Q: What does DFT-r2SCAN give for ZrPd15Bi4 (P4/mmm, tetragonal)?
A: The absorption of a small sphere in water (400 to 700 nm) is 13 μm²/μm³ and the absorption of a small sphere in water (700 to 1350 nm) is 4.0 μm²/μm³.

Task: estimate the DFT-r2SCAN result for PbTaF7 (P21/m, monoclinic).
Answer: electron density of states mass 9.1 m_e, effective density of conduction states at 300 K 6.9e+20 per cm³, distance to the next conduction band 0.00 eV, hole mass 2.7 m_e, hole density of states mass 4.4 m_e and effective density of valence states at 300 K 2.3e+20 per cm³

Q: What does DFT-r2SCAN give for SrNiAgGe2 (I-4m2)?
A: The mean Bader basin volume (Sr) is 18.2 Å³, the mean Bader basin volume (Ni) is 16.4 Å³, the mean Bader basin volume (Ag) is 20.0 Å³ and the mean Bader basin volume (Ge) is 21.4 Å³.

Task: estimate the r2SCAN+rVV10 shifted to the HSE06 gap result for Ba3As2 (I-42d, tetragonal).
Answer: refractive index at long wavelengths 3.11, electronic permittivity 9.65, refractive index at 589 nm 3.62, birefringence at long wavelengths 0.247, birefringence at 589 nm 0.035 and onset of direct absorption at 1 per μm 0.77 eV

Q: What does r2SCAN+U give for Cs2NaTi3F12 (R-3m, rhombohedral)?
A: The mean spins with what they induce (Ti) is 1 μB.

Task: estimate the DFT-r2SCAN result for HfNb2Cr8Al (R3m, rhombohedral).
Answer: reflectance (450 nm) 62 %, reflectance (550 nm) 65 %, reflectance (633 nm) 64 % and reflectance (650 nm) 64 %

Task: estimate the r2SCAN+U result for LiCu2UCl8 (P-1).
Answer: site moments (Cu) -0.37 μB and site moments (U) 1.86 μB

Q: What does DFT-r2SCAN give for Sc4IrGa3 (P4/mmm, tetragonal) (remark: elastically unstable)?
A: The density is 6.66 g/cm³.